Calculated properties

Crystal	System	Functional	Remark	E^f (q = +1) [eV]
substitutional Cl at the O site in amorphous InGaZnO4	parent site O, CN = 3: Ga 1.83 Å, Zn 1.93 Å, Zn 1.96 Å, Fermi level: CBM, references: ½Cl2, ½O2	DD-PBE0	a learned potential made the glass; not checked against measurements; one site in one model	1.37